## a CuInP2S6-type monolayer of CuInP2S6 at the transition state of uniform polarization reversal, the polar form is taken with its dipole pointing up, doped by two symmetric gates, carriers at 300 K, atoms held fixed
GGA-PBEsol results
remark: not checked against measurements
electronic free energy relative to its polar form with 10×10¹³ holes per cm²: 44.33 meV per 10-atom cell
electronic free energy relative to its polar form with 3×10¹³ holes per cm²: 158.93 meV per 10-atom cell
electronic free energy relative to its polar form with 1×10¹³ holes per cm²: 197.45 meV per 10-atom cell
electronic free energy relative to its polar form with no carriers: 217.54 meV per 10-atom cell
electronic free energy relative to its polar form with 1×10¹³ electrons per cm²: 216.62 meV per 10-atom cell
electronic free energy relative to its polar form with 3×10¹³ electrons per cm²: 212.11 meV per 10-atom cell